Computed values

Mg1 O6 V2(110) slab (C2/m), 6.5 Å film | LAK | electron affinity: 4.89 eV
Ge1 N2 O1 Si1(100) slab (P21), 19.2 Å film | PBE+D3(BJ) | electron affinity: 3.72 eV
SnSSe (Cm), sheet, 1 layer | LAK (remark: doubtful) | electron affinity: 4.97 eV
Hf1 O2, film with its surfaces parallel to the (100) planes, about 7 Å thick | PW91 | electron affinity: 1.97 eV
GeSiO4 (Cmmm), (010) surface, 15.3 Å film | LDA | electron affinity: 5.70 eV
rock-salt BaTe(110) slab (Fm-3m), 19.7 Å film | PBE | electron affinity: 1.81 eV [experimental value: BaTe (cubic, Fm-3m): electron affinity = 1.43 eV (298 K)]
ordered Sn0.5Ge0.5Se (Pmc21), 2D slab, 3 layers | HSE06@PBE (remark: doubtful) | electron affinity: 4.05 eV
high-temperature clinoenstatite (MgSiO3) (C2/c), (001) facet, 7.4 Å film | LDA | electron affinity: 3.20 eV
Ga3AlP2As2 (Cm), (010) surface, 4.0 Å film | PBEsol+D3 | electron affinity: 3.61 eV
GeSSe (P3m1), sheet, 1 layer | TPSS (remark: doubtful) | electron affinity: 5.86 eV
Ga1 Sb1(110) slab, 8.8 Å film | PBE | electron affinity: 4.03 eV [experimental value: electron affinity = 4.06 eV (single crystal, (110) face, photoelectric threshold minus gap)]
Ca1 S3 Zr1(010) slab (Pnma), 5.5 Å film | LDA | electron affinity: 4.62 eV